Simulation summary

GGA-PBEsol run on amorphous SiO₂ with 4.1 OH/nm², band of the bend of CH bonded to two C and Ru (the 3rd highest in wavenumber of 3 such; 5 modes per cell) at the reacting site before the step O-H* + O-Ru(EtCp)* → (O)2Ru* + EtCpH (earlier: Ru(EtCp)(dmpd) binds at O-H and loses dmpd as Hdmpd; dmpd = 2,4-dimethylpentadienyl), in-plane cell area of 1.5 nm² (remark: such values missed their lab check in r2SCAN+rVV10; one small patch, and a learned potential made the glass) finished: intensity-weighted mean harmonic frequency = 832 1/cm